When monoclinic ordered PtSi0.75Ge0.25 (Pm) is calculated with AM05 (remark: doubtful: it includes the strain energy of another functional's geometry), the ΔH_mix relative to PtSi (Pnma) and PtGe (Pnma) is 5.128 meV/atom.